Calculated properties

* Si (silicon), Al–Fe defect pair (Al_Si–Feᵢ), charge 0, spin 3/2, about Cs symmetry, nucleus: Fe with 9 Si at 2.45 to 2.80 Å and 1 Al at 2.46 Å, part of the defect and with the most spin: HSE06 hybrid DFT (remark: transition-metal guests' couplings missed their lab check; the orbital term is left out, and may be large) isotropic ⁵⁷Fe hyperfine coupling constant A_iso -14.8 MHz, axial component T of the ⁵⁷Fe hyperfine tensor (A∥ = a_iso + 2T) 2.27 MHz
* InGaZnO4 (space group P2/m), Fe on Ga's site, Ga and Zn ordered in rows, charge 0, spin 5/2, about Cs symmetry, nucleus: Fe with 5 O at 1.89 to 2.17 Å, part of the defect and with the most spin: PBEsol on HSE06 geometries (remark: transition-metal guests' couplings missed their lab check; the orbital term is left out, and may be large) isotropic ⁵⁷Fe hyperfine coupling constant A_iso -15.2 MHz, axial component T of the ⁵⁷Fe hyperfine tensor (A∥ = a_iso + 2T) 0.11 MHz